Calculated properties

Pd3Te4 (space group Fd-3m); isotropic Eliashberg theory in r²SCAN; superconducting temperature by isotropic Eliashberg theory in r2SCAN: 0.4 K [observed: Pd1.5Te2 (alloy): superconducting temperature 2.21 K]
SiC7 (space group P-43m); r2SCAN; net magnetic moment: 0.00 μB per atom
CuAu-type MgIn, (1 1 2) face; r²SCAN+rVV10; work function: 3.87 eV
Ba3LaZr2Ti2N8 (space group Pm); r²SCAN+rVV10; width of the hyperbolic range of photon energy: 0.00 eV; chroma C*: 6; lightness L*: 55; redness a*: -1; yellowness b*: -6; least plasma energy over polarisations: 1.44 eV
TbNi4P2 (space group P4_2/mnm); r2SCAN; resistivity at 300 K: 52.5 μΩ cm
Cs2AgNbTe4 (space group P-1); r²SCAN+rVV10, at 300 K with vibrations; volume at 300 K with vibrations by r2SCAN: 40.34 Å³ per atom
KTe2 (space group I4/mmm); r2SCAN; contrast of the reflectance between polarisations at 633 nm: 85 points
KZn4As2P (space group R-3m); r²SCAN+rVV10; density: 4.82 g/cm³; energy above competing phases: 30 meV/atom; cohesive energy: 2.53 eV/atom
AgO (space group P2/c), (0 1 1) face; r2SCAN; surface energy: 0.65 J/m²
Ra2BaCoO4(O2) (space group C2/c); r²SCAN+U; bulk modulus: 51 GPa
Y5ScN6 (space group C2/m); HSE06; volume: 14.0 Å³ per atom
ordered Cs0.5K0.5SbS2 (space group C2), temperature: 600, bands: hse06, doping: 21; r²SCAN's bands fitted to HSE06's (with spin-orbit coupling); band gap of the bands used, in HSE06 with spin-orbit coupling, negative for an overlap: 2.39 eV
Ag2WO4 (space group Pnnm); an independent-particle absorption spectrum (r²SCAN, shifted to HSE06's gap); computed height of the onset of absorption above the band gap: 0.49 eV; birefringence at 589 nm: 0.104; refractive index at 589 nm: 2.26
HfTaWSb (space group Cmcm); r²SCAN+rVV10; volume: 19.0 Å³ per atom
Ca4SbBr5 (space group Cmmm); HSE06; computed least direct gap: 2.50 eV
rhombohedral MoS2; Meep, on r²SCAN with the gap of HSE06; wire-grid extinction ratio at 365 nm: 55.1 dB; wire-grid transmittance at 365 nm: 58 %
Li3Nd2(BO3)3 (space group P21/c); r²SCAN+rVV10; shear modulus: 47 GPa; Young's modulus: 124 GPa
MgNbB4 (space group Pmmm), (111) surface; r2SCAN; work function: 4.24 eV
GeSiTe3 (space group R-3); r²SCAN+D4; net magnetic moment: 0.00 μB per atom
GeO2 (space group I4/m); B3LYP; computed least direct gap: 4.91 eV; density: 4.96 g/cm³; energy above competing phases: 125 meV/atom [observed: GeO2 (rutile, P42/mnm): band gap 4.68 eV; GeO2 (tetragonal, P42/mnm): density 6.24 g/cm³]
CuSi2BAs4 (space group I-4), (1 0 2) face; r2SCAN (remark: may be polar); surface energy: 0.81 J/m²
Al2TeS4 (space group I4/m); HSE06+D3; computed least direct gap: 2.82 eV; computed band gap with spin-orbit coupling: 2.44 eV; density: 3.41 g/cm³; energy above competing phases: 60 meV/atom
CaY3Se4 (space group Pm-3m); r2SCAN; volume: 24.2 Å³ per atom
Mg2Zn5Al2O14H14Br4Cl2F4 (space group P1); r²SCAN+rVV10; formation energy: -1.70 eV per atom
Pt2TiO6 (space group P4_2/mnm), temperature: 300; Boltzmann equation in r²SCAN+U; mean lattice thermal conductivity at 300 K by the Boltzmann equation in r2SCAN+U: 29.84 W/(m K); lattice thermal conductivity in its worst direction at 300 K by the Boltzmann equation in r2SCAN+U: 26.64 W/(m K); ratio of the best direction's lattice thermal conductivity to the worst's at 300 K by the Boltzmann equation in r2SCAN+U: 1.36; mean width of the phonons, as a share of their frequency, at 300 K by the Boltzmann equation in r2SCAN+U: 0.78 %; share of the lattice thermal conductivity that is tunnelling between modes at 300 K by the Boltzmann equation in r2SCAN+U: 1.18 %
Cs3Bi2V2O8(AsO4) (space group C2/c), (0 1 0) face; PBEsol; surface energy: 0.27 J/m²
HfTaWGe (space group Cmcm), (010) surface; r2SCAN; surface energy: 1.65 J/m²
Sn2SbTe2 (space group R-3m); r²SCAN+rVV10; bulk modulus: 30 GPa
CdTi2O5 (space group Cmcm); r2SCAN (remark: without LO-TO splitting); highest zone-center phonon frequency: 737 cm⁻¹
Sr2HgGe (space group Fm-3m); r2SCAN; density: 6.27 g/cm³; energy above competing phases: 3 meV/atom; cohesive energy: 2.63 eV/atom
ordered K0.75Na0.25TaO3 (space group R3m); r2SCAN; net magnetic moment: 0.00 μB per atom
LiCu2Sn (space group P6_3/mmc); r2SCAN; resistivity times mean free path: 13.5 10⁻¹⁶ Ω m²; resistivity times mean free path, along the best axis: 12.4 10⁻¹⁶ Ω m²; resistivity times mean free path, along the worst axis: 14.1 10⁻¹⁶ Ω m²; spin polarisation of the current, negative for the minority spin: 0.00 %